{"formula": "barium platinum antimonide BaPtSb", "sg": "No. 187", "xc": "r2SCAN+rVV10", "occupation n_5p per Ba atom": 6.0, "centre of gravity of the occupied Ba 5p states with respect to the Fermi energy [eV]": -13.24, "occupation n_5d per Pt atom": 9.3, "centre of gravity of the occupied Pt 5d states with respect to the Fermi energy [eV]": -2.72, "occupation n_5s per Sb atom": 1.7, "centre of gravity of the occupied Sb 5s states with respect to the Fermi energy [eV]": -9.30}
{"formula": "C6H3ONCl4", "sg": "P-1", "xc": "r2SCAN+rVV10", "occupation n_2p per N atom": 3.4, "barycentre of the filled part of the N 2p band referenced to the valence band edge Ev [eV]": -6.16, "occupation n_3p per Cl atom": 5.0, "barycentre of the filled part of the Cl 3p band referenced to the valence band edge Ev [eV]": -3.40}
{"formula": "scandium cobalt ruthenium boride ScCo2RuB", "sg": "No. 123", "xc": "r2SCAN meta-GGA", "occupation n_3d per Sc atom": 1.8, "centre of gravity of the occupied Sc 3d states with respect to the Fermi energy [eV]": -2.00, "occupation n_3d per Co atom": 7.8, "centre of gravity of the occupied Co 3d states with respect to the Fermi energy [eV]": -1.92, "occupation n_4d per Ru atom": 7.4, "centre of gravity of the occupied Ru 4d states with respect to the Fermi energy [eV]": -2.34}
{"formula": "strontium copper titanium sulfide Sr2CuTiS5", "sg": "No. 36", "xc": "r2SCAN meta-GGA", "occupation n_3d per Cu atom": 9.5, "centre of gravity of the occupied Cu 3d states with respect to the Fermi energy [eV]": -2.54, "occupation n_3d per Ti atom": 2.5, "occupation n_3p per S atom": 5.0, "centre of gravity of the occupied S 3p states with respect to the Fermi energy [eV]": -2.56}
{"formula": "lanthanum cobalt tin oxide La2CoSnO6", "sg": "No. 12", "xc": "r2SCAN+U", "occupation n_5s per Sn atom": 0.6, "barycentre of the filled part of the Sn 5s band referenced to the valence band edge Ev [eV]": -7.12, "occupation n_5p per Sn atom": 0.8, "barycentre of the filled part of the Sn 5p band referenced to the valence band edge Ev [eV]": -4.52, "occupation n_2p per O atom": 5.0, "barycentre of the filled part of the O 2p band referenced to the valence band edge Ev [eV]": -2.77}
{"formula": "intermetallic SrMg4Cu2", "sg": "No. 136", "xc": "r2SCAN meta-GGA", "occupation n_3d per Cu atom": 9.9, "centre of gravity of the occupied Cu 3d states with respect to the Fermi energy [eV]": -2.99}
{"formula": "LiVO(PO4)·2H2O", "sg": "No. 64", "xc": "r2SCAN+U", "occupation n_3d per V atom": 3.0, "barycentre of the filled part of the V 3d band referenced to the valence band edge Ev [eV]": -3.46, "occupation n_1s per H atom": 0.4, "barycentre of the filled part of the H 1s band referenced to the valence band edge Ev [eV]": -8.57, "occupation n_3p per P atom": 1.0, "barycentre of the filled part of the P 3p band referenced to the valence band edge Ev [eV]": -6.68}
{"formula": "intermetallic ZrTa2Ir2Ga2", "sg": "No. 166", "xc": "r2SCAN meta-GGA", "occupation n_4s per Ga atom": 1.2, "centre of gravity of the occupied Ga 4s states with respect to the Fermi energy [eV]": -7.03, "occupation n_4p per Ga atom": 2.5, "centre of gravity of the occupied Ga 4p states with respect to the Fermi energy [eV]": -3.02}
{"formula": "Ca2Zn2Bi3", "sg": "C2/m", "xc": "r2SCAN+rVV10", "occupation n_3d per Zn atom": 10, "centre of gravity of the occupied Zn 3d states with respect to the Fermi energy [eV]": -7.82, "occupation n_6s per Bi atom": 1.8, "centre of gravity of the occupied Bi 6s states with respect to the Fermi energy [eV]": -11.34, "occupation n_6p per Bi atom": 4.5, "centre of gravity of the occupied Bi 6p states with respect to the Fermi energy [eV]": -2.68}
{"formula": "tin tantalum telluride SnTaTe2", "sg": "No. 187", "xc": "r2SCAN+rVV10", "occupation n_5s per Te atom": 1.7, "centre of gravity of the occupied Te 5s states with respect to the Fermi energy [eV]": -11.73, "occupation n_5p per Te atom": 4.2, "centre of gravity of the occupied Te 5p states with respect to the Fermi energy [eV]": -3.37}
{"formula": "lanthanum cobalt gallium antimonide La2CoGaSb", "sg": "No. 123", "xc": "r2SCAN+rVV10", "occupation n_5d per La atom": 2.2, "centre of gravity of the occupied La 5d states with respect to the Fermi energy [eV]": -2.58, "occupation n_4f per La atom": 0.3, "centre of gravity of the occupied La 4f states with respect to the Fermi energy [eV]": -1.68, "occupation n_3d per Co atom": 7.9, "centre of gravity of the occupied Co 3d states with respect to the Fermi energy [eV]": -2.15}
{"formula": "4H-BaRhO3", "sg": "No. 194", "xc": "r2SCAN meta-GGA", "occupation n_5p per Ba atom": 5.9, "centre of gravity of the occupied Ba 5p states with respect to the Fermi energy [eV]": -11.87, "occupation n_4d per Rh atom": 7.0, "centre of gravity of the occupied Rh 4d states with respect to the Fermi energy [eV]": -3.84, "occupation n_2p per O atom": 5.0, "centre of gravity of the occupied O 2p states with respect to the Fermi energy [eV]": -3.62}
{"formula": "barium niobium oxide Ba4Nb25O40", "sg": "No. 10", "xc": "r2SCAN meta-GGA", "occupation n_5p per Ba atom": 5.9, "centre of gravity of the occupied Ba 5p states with respect to the Fermi energy [eV]": -13.47, "occupation n_4d per Nb atom": 3.3, "centre of gravity of the occupied Nb 4d states with respect to the Fermi energy [eV]": -3.79, "occupation n_2p per O atom": 4.9, "centre of gravity of the occupied O 2p states with respect to the Fermi energy [eV]": -5.40}
{"formula": "Ca6Si2Sb", "sg": "Immm", "xc": "r2SCAN meta-GGA", "occupation n_3p per Si atom": 4.0, "centre of gravity of the occupied Si 3p states with respect to the Fermi energy [eV]": -1.91, "occupation n_5s per Sb atom": 1.8, "centre of gravity of the occupied Sb 5s states with respect to the Fermi energy [eV]": -9.31, "occupation n_5p per Sb atom": 4.9, "centre of gravity of the occupied Sb 5p states with respect to the Fermi energy [eV]": -2.46}
{"formula": "intermetallic MnPt4Cu", "sg": "No. 11", "xc": "r2SCAN meta-GGA", "occupation n_3d per Mn atom": 5.5, "centre of gravity of the occupied Mn 3d states with respect to the Fermi energy [eV]": -2.98, "occupation n_5d per Pt atom": 9.0, "centre of gravity of the occupied Pt 5d states with respect to the Fermi energy [eV]": -3.38, "occupation n_3d per Cu atom": 9.7, "centre of gravity of the occupied Cu 3d states with respect to the Fermi energy [eV]": -2.40}
{"formula": "Sc6SbSe5", "sg": "C2/m", "xc": "r2SCAN meta-GGA", "occupation n_4p per Se atom": 4.8, "centre of gravity of the occupied Se 4p states with respect to the Fermi energy [eV]": -5.23}
{"formula": "lanthanum rhodium silver silicide La3Rh2Ag2Si4", "sg": "No. 71", "xc": "r2SCAN meta-GGA", "occupation n_4d per Ag atom": 9.7, "centre of gravity of the occupied Ag 4d states with respect to the Fermi energy [eV]": -5.69, "occupation n_3p per Si atom": 2.9, "centre of gravity of the occupied Si 3p states with respect to the Fermi energy [eV]": -2.99}
{"formula": "intermetallic Hf6SnBi", "sg": "No. 200", "xc": "r2SCAN meta-GGA", "occupation n_5d per Hf atom": 3.1, "centre of gravity of the occupied Hf 5d states with respect to the Fermi energy [eV]": -1.71, "occupation n_5s per Sn atom": 1.2, "centre of gravity of the occupied Sn 5s states with respect to the Fermi energy [eV]": -8.41, "occupation n_5p per Sn atom": 3.0, "centre of gravity of the occupied Sn 5p states with respect to the Fermi energy [eV]": -3.26}
{"formula": "intermetallic La4Ni3Al16", "sg": "No. 123", "xc": "r2SCAN meta-GGA", "occupation n_3p per Al atom": 2.0, "centre of gravity of the occupied Al 3p states with respect to the Fermi energy [eV]": -3.28}
{"formula": "Sc3Al2B2", "sg": "Cmmm", "xc": "r2SCAN meta-GGA", "occupation n_3d per Sc atom": 1.9, "centre of gravity of the occupied Sc 3d states with respect to the Fermi energy [eV]": -1.97, "occupation n_3p per Al atom": 2.3, "centre of gravity of the occupied Al 3p states with respect to the Fermi energy [eV]": -2.58, "occupation n_2p per B atom": 2.6, "centre of gravity of the occupied B 2p states with respect to the Fermi energy [eV]": -3.37}
{"formula": "YNi2In4", "sg": "Pnma", "xc": "r2SCAN meta-GGA", "occupation n_4d per Y atom": 2.3, "centre of gravity of the occupied Y 4d states with respect to the Fermi energy [eV]": -2.36, "occupation n_3d per Ni atom": 8.9, "centre of gravity of the occupied Ni 3d states with respect to the Fermi energy [eV]": -1.67, "occupation n_5s per In atom": 1.1, "centre of gravity of the occupied In 5s states with respect to the Fermi energy [eV]": -5.87}
{"formula": "CaGe(PO4)2", "sg": "No. 15", "xc": "r2SCAN meta-GGA", "occupation n_4s per Ge atom": 0.6, "barycentre of the filled part of the Ge 4s band referenced to the valence band edge Ev [eV]": -9.65, "occupation n_4p per Ge atom": 1.0, "barycentre of the filled part of the Ge 4p band referenced to the valence band edge Ev [eV]": -6.64, "occupation n_3p per P atom": 1.1, "barycentre of the filled part of the P 3p band referenced to the valence band edge Ev [eV]": -5.23}
{"formula": "intermetallic Mg5Au6Ga", "sg": "No. 71", "xc": "r2SCAN meta-GGA", "occupation n_5d per Au atom": 9.8, "centre of gravity of the occupied Au 5d states with respect to the Fermi energy [eV]": -5.16, "occupation n_4s per Ga atom": 1.5, "centre of gravity of the occupied Ga 4s states with respect to the Fermi energy [eV]": -6.64, "occupation n_4p per Ga atom": 2.9, "centre of gravity of the occupied Ga 4p states with respect to the Fermi energy [eV]": -4.06}
{"formula": "CdB2O2(OH)4", "sg": "No. 15", "xc": "r2SCAN meta-GGA", "occupation n_4d per Cd atom": 10, "barycentre of the filled part of the Cd 4d band referenced to the valence band edge Ev [eV]": -5.79, "occupation n_1s per H atom": 0.4, "barycentre of the filled part of the H 1s band referenced to the valence band edge Ev [eV]": -6.24, "occupation n_2p per B atom": 1.1, "barycentre of the filled part of the B 2p band referenced to the valence band edge Ev [eV]": -5.52}